barium tin oxide Ba3Sn2O7 [Cmmm], substitutional Cl on the O site (Cl_O) (site 4 of 4), substituted fraction x = 1/14; HSE06; substitution energy: 0.92 eV
CuAl4 [I4/mmm], (110) surface, 8.0 Å film; PBEsol; surface energy: 1.17 J/m2
intermetallic Sc5PtAu4(110) surface [P4/mmm], film thickness 9.4 Å; HSE06 (remark: doubtful: it includes the strain energy of another functional's geometry); surface energy: 1.22 J/m2
WPd9Zn2 [P4/mmm], In substituting for Pd (site 2 of 4), 1 in 36; PET-OMat-S (machine-learned potential); substitution energy: -1.15 eV